Calculated properties

Calculations on SiGe (F-43m) with B on 6.25% of the Ge sites (1.5×10²¹ cm⁻³) (ordered alloy, periodic array of neutral dopants, at the undoped r2SCAN lattice, no spin-orbit coupling) with HSE06 on r²SCAN geometries (remark: not checked against measurements) yield a depth of the Fermi level below the VBM (pristine host, same hole density, compensating jellium) of 0.450 eV. Calculations on V-doped 2H-MoS2 (P63/mmc) with 2% of Mo sites substituted (3.7×10²⁰ cm⁻³) (layered bulk crystal, periodic neutral dopants, pristine r2SCAN+rVV10 cell, no SOC) with r²SCAN on r²SCAN+rVV10 geometries (remark: not checked against measurements) yield a distance of E_F below the VB edge of 0.220 eV and a depth of E_F below the CB edge of 1.222 eV. Calculations on Si3Ge:B (P-4m2, 4.17% of Si sites, [B] = 1.5×10²¹ cm⁻³) (ordered alloy, periodic array of neutral dopants, site beside 4 Si, at the undoped r2SCAN lattice, site symmetry -42m, no spin-orbit coupling) with LAK on r²SCAN geometries (remark: not checked against measurements; another form is close in energy, and other methods may prefer it) yield a depth of the Fermi level below the VBM (pristine host, same hole density, compensating jellium) of 0.420 eV. With TASK on r²SCAN geometries, we obtain for gallium-doped 3C-SiC (F-43m) with [Ga_Si] = 4.5×10²⁰ cm⁻³ (0.926% of that sublattice) (neutral dopants arranged periodically, fixed undoped r2SCAN cell, without spin-orbit interaction) (remark: not checked against measurements) a distance of E_F below the VB edge of 0.055 eV and a depth of E_F below the CB edge of 2.007 eV.